Computed values

We ran r2SCAN meta-GGA on PdPuOTe$_{2}$ (space group P4/nmm) and found that its magnetic moment is 0.90 μB per atom.

We ran r2SCAN meta-GGA on Ca$_{5}$Pd$_{6}$Si$_{6}$ (space group Im-3m) and found that its absorption of a small sphere in water (400 to 700 nm) is 18 μm²/μm³ and its absorption of a small sphere in water (700 to 1350 nm) is 11 μm²/μm³.

When KCdP3O9 (space group P-6c2) is calculated with r²SCAN shifted to the HSE06 gap, the refractive index at long wavelengths is 1.56, the electronic permittivity is 2.42, the refractive index at 589 nm is 1.57, the birefringence at long wavelengths is 0.022, the birefringence at 589 nm is 0.023 and the Abbe number is 77.

We ran r²SCAN+U on BaMgCo$_{2}$F$_{8}$ (space group P-1) and found that its formation energy is -3.10 eV per atom.

We ran r2SCAN meta-GGA on Hf3ZrC4 (space group Pm-3m) and found that its unscreened plasma energy of free electrons is 3.33 eV, its lowest plasmon is 16.42 eV, its sunlight absorbed by an opaque piece is 52 %, its daylight through a 10 nm film is 33 % and its mean interband ε2 from 800 to 2500 nm is 24.

We ran r2SCAN meta-GGA on Cu$_{3}$PO$_{4}$ (space group I-42m) and found that its interband ε2 (0.5 eV) is 2.1, its interband ε2 (0.75 eV) is 1.6, its interband ε2 (1 eV) is 1.3, its interband ε2 (1.25 eV) is 1.2, its interband ε2 (1.5 eV) is 1.2 and its interband ε2 (2 eV) is 1.2.

When Pd$_{2}$AgAl (space group P4/mmm) is calculated with r2SCAN meta-GGA, the volume is 15.1 Å³ per atom.

When Y$_{3}$Mg$_{3}$RhPdCu (space group P-6) is calculated with r2SCAN meta-GGA (remark: metallic, and in good metals electrons carry most of the heat), the bulk over shear modulus is 3.29, the longitudinal sound speed is 4.40 km/s, the transverse sound speed is 2.05 km/s, the mean sound speed is 2.30 km/s, the Debye temperature is 248 K and the minimum lattice thermal conductivity is 0.62 W/(m K).

We ran r²SCAN shifted to the HSE06 gap on Ba3Cr2H12 (space group P-3m1) and found that its onset of direct absorption at 1 per μm is 4.63 eV, its theoretical onset above band gap is 0.24 eV, its onset of direct absorption at 10 per μm is 5.25 eV, its direct absorption at 589 nm is 0.00 per μm and its efficiency of an ideal solar cell 0.5 μm thick by direct absorption is 0.0 %.

When Ac2GeCl2 (space group P-3m1) is calculated with r²SCAN+rVV10, the electron density of states mass is 1.0 m_e, the effective density of conduction states at 300 K is 2.5e+19 per cm³, the distance to the next conduction band is 2.05 eV, the hole mass is 1.8 m_e, the hole density of states mass is 6.7 m_e and the effective density of valence states at 300 K is 4.4e+20 per cm³.

We ran r²SCAN shifted to the HSE06 gap on CaPdGeO$_{5}$ (space group C2/c) and found that its refractive index at long wavelengths is 2.38, its electronic permittivity is 5.68, its refractive index at 589 nm is 2.86, its birefringence at long wavelengths is 0.048, its birefringence at 589 nm is 0.387 and its onset of direct absorption at 1 per μm is 2.03 eV.

We ran r2SCAN meta-GGA on SrAu6InSb2 (space group Cmcm) and found that its mean Bader charge (Sr) is 1.49 e, its mean Bader charge (Au) is -0.47 e, its mean Bader charge (In) is 0.81 e and its mean Bader charge (Sb) is 0.26 e.